With DFT-HSE06, we obtain for a defect pair of W substituting for Hf and an O monovacancy (W_Hf–V_O) in monoclinic hafnium oxide [P21/c] (O sublattice position coordinated by 3 Hf atoms, mean separation 2.08 Å, total spin magnetization 1 μB (charge state +3), 2 μB (charge state +2)) (remark: the spin is unsure; the pair isn't bound at some charges; such values missed their lab check) an emission width at 0 K (electron capture at charge +3) of 0.53 eV.
With DFT-HSE06, we obtain for Mo on Al's site in wurtzite AlN [P63mc] (net spin 2 μB at charge +1 and 1 μB at charge 0) (remark: the spin is unsure; such values missed their lab check) an emission width at 0 K (electron capture at charge +1) of 0.47 eV and an emission width at 0 K (hole capture at charge 0) of 0.48 eV.
Calculations on K substituting for Ga (K_Ga) in beta-gallium oxide [C2/m] (Ga sublattice position coordinated by 6 O atoms, mean separation 2.00 Å, total spin magnetization 1 μB (charge state -1), 0 μB (charge state -2)) with DD-r2SCAN (remark: one charge is never the lowest (negative U); such values missed their lab check) yield an emission width at 0 K (electron capture at charge -1) of 0.58 eV.